Simulation summary

layered Ruddlesden-Popper perovskite Sr5Ti4O13, (001) film at -2% biaxial strain, space group Ccce, the ideal Ruddlesden-Popper cell's axes a ≤ b by PBEsol on r2SCAN+rVV10 geometries (remark: not checked against measurements) → mean Born effective charge of Sr along a 2.47 e, mean Born effective charge of Sr along b 2.47 e, mean Born effective charge of Sr along c 2.66 e, mean Born effective charge of Ti along a 7.33 e, mean Born effective charge of Ti along b 7.33 e, mean Born effective charge of Ti along c 6.11 e
SrTiO3/CaZrO3 superlattice (perovskite structure, (111) orientation), 2 and 2 cation planes in turn, stress-free, space group R3, pseudocubic axes a ≤ b ≤ c by PBEsol on r2SCAN+rVV10 geometries (remark: not checked against measurements) → mean Born effective charge of Sr along a 2.50 e, mean Born effective charge of Sr along b 2.50 e, mean Born effective charge of Sr along c 2.50 e, mean Born effective charge of Ca along a 2.45 e, mean Born effective charge of Ca along b 2.45 e, mean Born effective charge of Ca along c 2.45 e
perovskite SrTiO3 with 1 W substituting for Ti and 1 Sr vacancy per 8 formula units, lowest arrangement found, stress-free, space group R3, pseudocubic axes a ≤ b ≤ c by PBEsol on r2SCAN+rVV10 geometries (remark: not checked against measurements) → mean Born effective charge of Sr along a 2.54 e, mean Born effective charge of Sr along b 2.54 e, mean Born effective charge of Sr along c 2.54 e, mean Born effective charge of Ti along a 7.01 e, mean Born effective charge of Ti along b 7.01 e, mean Born effective charge of Ti along c 7.01 e
SrTiO3/CaTiO3 superlattice (perovskite structure, (111) orientation), period of 1 + 3 cation planes, relaxed to zero stress, space group P21, axes apc ≤ bpc ≤ cpc by PBEsol on r2SCAN+rVV10 geometries (remark: not checked against measurements) → mean Born effective charge of Sr along a 2.45 e, mean Born effective charge of Sr along b 2.50 e, mean Born effective charge of Sr along c 2.50 e, mean Born effective charge of Ca along a 2.44 e, mean Born effective charge of Ca along b 2.48 e, mean Born effective charge of Ca along c 2.48 e
perovskite SrTiO3 with 4 Ca for Sr in 8 formula units, one quasi-random cell, (001) film at -1% biaxial strain, space group Pm, pseudocubic axes a ≤ b by PBEsol on r2SCAN+rVV10 geometries (remark: not checked against measurements; for one orientation of the dopants) → mean Born effective charge of Sr along a 2.52 e, mean Born effective charge of Sr along b 2.48 e, mean Born effective charge of Sr along c 2.58 e, mean Born effective charge of Ca along a 2.48 e, mean Born effective charge of Ca along b 2.61 e, mean Born effective charge of Ca along c 2.47 e
SrTiO3/LaAlO3 superlattice (perovskite structure, (110) orientation), repeat unit of 2 then 2 cation planes, zero applied stress, space group P2/m, axes a ≤ b of the pseudocubic cell by PBEsol on r2SCAN+rVV10 geometries (remark: not checked against measurements) → mean Born effective charge of Sr along a 2.56 e, mean Born effective charge of Sr along b 2.57 e, mean Born effective charge of Sr along c 2.56 e, mean Born effective charge of La along a 4.47 e, mean Born effective charge of La along b 4.49 e, mean Born effective charge of La along c 4.31 e
perovskite SrHfO3 with 2 Y substituting for Hf and 1 O vacancy per 8 formula units, most stable configuration found, stress-free, Pm symmetry, pseudocubic setting (a ≤ b ≤ c) by PBEsol on r2SCAN+rVV10 geometries (remark: not checked against measurements) → mean Born effective charge of Sr along a 2.51 e, mean Born effective charge of Sr along b 2.45 e, mean Born effective charge of Sr along c 2.48 e, mean Born effective charge of Hf along a 5.68 e, mean Born effective charge of Hf along b 5.53 e, mean Born effective charge of Hf along c 5.48 e
layered Ruddlesden-Popper perovskite Sr3Ti2O7, (001) film at +2% biaxial strain, space group Fmm2, the ideal Ruddlesden-Popper cell's axes a ≤ b by PBEsol on r2SCAN+rVV10 geometries (remark: not checked against measurements; functionals give different space groups) → mean Born effective charge of Sr along a 2.44 e, mean Born effective charge of Sr along b 2.44 e, mean Born effective charge of Sr along c 2.69 e, mean Born effective charge of Ti along a 6.50 e, mean Born effective charge of Ti along b 6.50 e, mean Born effective charge of Ti along c 5.93 e
perovskite cell of 8 SrTiO3 units with 4 of its strontium atoms replaced by barium, one quasi-random cell, (001) film clamped to the lattice of SrMoO3, space group Cc, pseudocubic axes a ≤ b by PBEsol on r2SCAN+rVV10 geometries (remark: not checked against measurements; for one orientation of the dopants) → mean Born effective charge of Sr along a 2.59 e, mean Born effective charge of Sr along b 2.59 e, mean Born effective charge of Sr along c 2.57 e, mean Born effective charge of Ba along a 2.78 e, mean Born effective charge of Ba along b 2.78 e, mean Born effective charge of Ba along c 2.76 e
perovskite-phase SrGeO3, stress-free, space group Pm-3m, pseudocubic axes a ≤ b ≤ c by PBEsol on r2SCAN+rVV10 geometries (remark: not checked against measurements; its symmetry isn't settled) → mean Born effective charge of Sr along a 2.59 e, mean Born effective charge of Sr along b 2.59 e, mean Born effective charge of Sr along c 2.59 e, mean Born effective charge of Ge along a 4.54 e, mean Born effective charge of Ge along b 4.54 e, mean Born effective charge of Ge along c 4.54 e
perovskite cell of 8 SrTiO3 units with 1 of its titanium atoms replaced by tin, stress-free, space group R3, pseudocubic axes a ≤ b ≤ c by PBEsol on r2SCAN+rVV10 geometries (remark: not checked against measurements) → mean Born effective charge of Sr along a 2.55 e, mean Born effective charge of Sr along b 2.55 e, mean Born effective charge of Sr along c 2.55 e, mean Born effective charge of Ti along a 6.77 e, mean Born effective charge of Ti along b 6.77 e, mean Born effective charge of Ti along c 6.77 e
SrTiO3/BaZrO3 superlattice (perovskite structure, (001) orientation), 2 and 2 cation planes in turn, stress-free, space group Pc, pseudocubic axes a ≤ b by PBEsol on r2SCAN+rVV10 geometries (remark: not checked against measurements) → mean Born effective charge of Sr along a 2.58 e, mean Born effective charge of Sr along b 2.58 e, mean Born effective charge of Sr along c 2.48 e, mean Born effective charge of Ba along a 2.73 e, mean Born effective charge of Ba along b 2.73 e, mean Born effective charge of Ba along c 2.84 e